* Ca3Mg2FeC6O18 (P-1, triclinic): r²SCAN+U energy lowering from the most stable collinear to a spiral spin structure 0.0 meV per magnetic atom, deviation from collinearity of the nearest mutually rotated spins in the spin spiral 0.00 deg, twist rate of the spin spiral 0 ° per nm